DFT results

Q: What does HSE06 give for Au on the Ga site (Au_{Ga}) in 3C-GaP (charge +1, spin 3/2, about Td symmetry, nucleus: P with 4 Ga at 2.36 to 2.37 Å, 5.95 Å from the atom with the most spin, mean of 12 alike) (remark: the ground state is unsure; the isotropic part lacks core polarization)?
A: The smallest-magnitude principal value of the ³¹P hyperfine tensor is 4.92 MHz, the ³¹P hyperfine parameter Ayy (principal value of intermediate magnitude) is 5.00 MHz and the largest-magnitude principal value of the ³¹P hyperfine tensor is 21.3 MHz.

Task: estimate the HSE06 result for Si on the In site next to a P-on-In antisite (Si_{In}–P_{In}) in zincblende InP (charge +2, spin 1/2, about Cs symmetry, nucleus: P with 3 P at 2.24 to 2.25 Å, part of the defect, 2.8 Å from the atom with the most spin) (remark: the isotropic part lacks core polarization).
Answer: smallest-magnitude principal value of the ³¹P hyperfine tensor 1489 MHz, ³¹P hyperfine parameter Ayy (principal value of intermediate magnitude) 1499 MHz and largest-magnitude principal value of the ³¹P hyperfine tensor 1697 MHz